{"compound": "orthorhombic SnGe₃", "space_group": "Cmcm, #63", "system": "neutral germanium vacancy (VGe) (next to 2 Ge and 2 Sn), Ge-rich limit, 32-atom supercell", "method": "DFT (PBEsol)", "ΔEf [eV]": 1.6}
{"compound": "tetragonal La₄PSe₃", "space_group": "I4/mmm, #139", "method": "r2SCAN meta-GGA", "c33 [GPa]": 173.5, "c44 [GPa]": 24.70, "polycrystalline Poisson's ratio ν (Hill average)": 0.269, "polycrystalline longitudinal sound velocity [km s⁻¹]": 4.591, "transverse wave speed cT in a polycrystalline solid [km s⁻¹]": 2.580, "Debye temperature from elastic wave velocities [K]": 280.5}
{"compound": "TlCu2InCl6", "space_group": "R-3", "system": "Ti substituting for In, 1 in 4", "method": "r2SCAN meta-GGA", "net spin magnetization integrated over the cell [μ_B]": 1, "largest local magnetic moment (spin contribution) [μ_B]": 0.947}
{"compound": "tetragonal BaTi₄O₆", "space_group": "P4/mmm, #123", "method": "r2SCAN meta-GGA", "lattice parameter a [Å]": 4.009, "c [Å]": 8.234}